{"compound": "brookite O₂Ti", "system": "oxygen vacancy (Va_O) diffusion, ion charge: -2, path: the easiest", "method": "r²SCAN on a learned potential's paths", "migration barrier [eV]": 1.26}
{"compound": "OsSbS", "space_group": "P21/c", "system": "(100) surface, ending in Sb over Os", "method": "r2SCAN meta-GGA", "empty surface states below conduction bottom [eV]": 1.23, "tensile surface stress averaged over directions [N/m]": 1.2}
{"compound": "Cu₃As₀.₅Sb₀.₅Se₄", "space_group": "I4̄2m", "system": "disordered solid solution", "method": "r2SCAN meta-GGA", "energy of formation [eV/atom]": -0.21}
{"compound": "indium bromide InBr₃", "space_group": "R3̄", "system": "sulfur replacing bromine (S_Br)", "method": "HSE06 hybrid DFT", "transition level above valence band (+3/+1) [eV]": 0.63, "transition level below conduction band (+3/+1) [eV]": 3.17, "transition level above valence band (+1/0) [eV]": 1.52, "transition level below conduction band (+1/0) [eV]": 2.28, "transition level above valence band (0/-1) [eV]": 1.84, "transition level below conduction band (0/-1) [eV]": 1.96}
{"compound": "AgIn₀.₂₃₃Sc₀.₇₆₇O₂", "space_group": "R3̄m", "system": "disordered solid solution", "method": "r2SCAN meta-GGA", "mean nearest neighbour distances (In–O) [Å]": 2.17, "mean nearest neighbour distances (Sc–O) [Å]": 2.12}
{"compound": "β-CN₂Sr", "system": "strontium interstitial (Srᵢ), under the most favorable growth conditions for the defect", "method": "r²SCAN with HSE06 band edges", "remark": "further charges may be stable", "formation energy with Fermi level at valence band top (charge +2) [eV]": -3.19, "formation energy with Fermi level at valence band top (charge +1) [eV]": -1.04, "formation energy with Fermi level at valence band top (charge 0) [eV]": 2.40}
{"compound": "Ag₂BaF₂SrTe₂", "space_group": "P4mm", "system": "lanthanum replacing barium (La_Ba), under the most favorable growth conditions for the defect", "method": "r²SCAN with HSE06 band edges", "remark": "further charges may be stable", "formation energy with Fermi level in mid gap [eV]": 0.64}
{"compound": "lutetium bismuth oxide LuBiO₃", "space_group": "C2/c", "system": "(111)-oriented surface, top layer half a layer of O, then Bi, from the bulk band edges", "method": "r2SCAN meta-GGA", "ionization energy [eV]": 5.64}